Calculations on Sc4AlN5 in R-3m with DFT-PBEsol yield a volume of 11 Å³ per atom. With PET-MAD-S 1.6+D3(BJ) (machine-learned potential), we obtain for ordered In<sub>0.5</sub>Al<sub>0.5</sub>Sb in R3m, rhombohedral (under 4 GPa) a volume of 29 Å³ per atom.